Formula; Space group; Case; Method; Work function [eV]
ScPdNiGa; F-43m; (110) surface, 6.5 Å film; DFT-PBEsol; 4.1
(110) TiNb2Ru3 surface; P4/mmm; slab thickness = 4.3 Å; DFT-PBEsol; 4.4